Computed values

Crystal  Case  Theory  Remark  +4/+3 trap level above the valence band edge of amorphous InGaZnO₄ [eV]  +4/+2 trap level above the valence band edge of amorphous InGaZnO₄ [eV]
defect complex V_O + 2 H near the heterointerface of an amorphous SiO₂ film on amorphous InGaZnO₄  5.6 Å into the amorphous SiO2 from interface 1  HSE06  one site in one model; one charge is only metastable; the passivant doesn't stay bonded at the defect; includes a wider rearrangement of the stack; an unsure charge correction; this method missed its lab check  4.51  2.75